Computed values

Formula; Space group; System; Theory; Remark; Result
EuZnSbF; -; (100) thin film, ~8 Å thick, outermost Sb replaced by Bi; DFT (PBEsol); doubtful; average DOS within approximately ±0.2 eV of the Fermi level 0.633 states/eV per atom
Ca3Pd2Ag; P4/mmm; -; HSE06 hybrid DFT; -; average DOS within approximately ±0.4 eV of the Fermi level 0.328 states/eV per atom
Ruddlesden-Popper Ba2ZrO4; #139; substitutional H impurity at the O site (H_O) (next to 2 Zr), 1 out of 20; r2SCAN meta-GGA; -; ΔE_sub 5.99 eV
Zr8ZnN4; P-1; neutral Zr vacancy (site 2 of 2), 26-atom cell, from the pure elements; r²SCAN+SOC; doubtful: it includes the strain energy of another functional's geometry; energy of formation 3.69 eV